At the LAK level, TaNb7P8 (tantalum niobium phosphide) in P2/m (remark: doubtful: it includes the strain energy of another functional's geometry) shows a ΔEf of -0.61 eV per atom.

According to r2SCAN, an atomically thin sheet of Hf2Se3S (remark: doubtful: it includes the strain energy of another functional's geometry) has a ΔEf of -1.61 eV per atom.

According to PBEsol, IrVNbHfO8 in Pmmm has a ΔEf of -2.31 eV per atom.

At the r2SCAN level, Pb2ZrHfO6 (lead zirconium hafnium oxide) in P4mm (remark: doubtful: it includes the strain energy of another functional's geometry) shows a ΔEf of -2.80 eV per atom.

At the r2SCAN level, Bi2FeAlO6 (bismuth iron aluminum oxide) in R3 (remark: not the ground state) shows a ΔEf of -1.89 eV per atom.

At the PBEsol level, Lu2Pd2Pb in P4/mbm shows a ΔEf of -0.81 eV per atom.

According to PBE, FePtSb (iron platinum antimonide) in P-62m has a ΔEf of 0.15 eV per atom.

According to PBEsol, Ca2NF in P-3m1 has a ΔEf of -2.03 eV per atom.

According to MACE-MPA-0 (machine-learned potential), RbCdScN2 (rubidium cadmium scandium nitride) in P-4m2 has a ΔEf of -0.36 eV per atom.

According to PBE+D4, Al3As2Sb in Cm has a ΔEf of -0.27 eV per atom.

In experiments on H2O (ice I (hexagonal), P63/mmc), the formation enthalpy is -292.72 kJ/mol (273 K). According to SevenNet-l3i5+D3(BJ) (machine-learned potential), H2O in P42nm has a ΔEf of -1.03 eV per atom.

According to MACE-MPA-0 (machine-learned potential), Pt2ZrSeTe5 in P3m1 (remark: doubtful: it includes the strain energy of another functional's geometry) has a ΔEf of -0.62 eV per atom.

According to PBE+D3(BJ), P2Se3 in P21/c has a ΔEf of 0.07 eV per atom.

According to r2SCAN, In4NPAs2 in P1 (P1 order with 50% unlike pairs) has a ΔEf of -0.19 eV per atom.

According to PBEsol, WHf2GeO8 in P2 has a ΔEf of -2.67 eV per atom.

At the PBE+D3(BJ) level, InGaSSe in P3m1 shows a ΔEf of -0.57 eV per atom.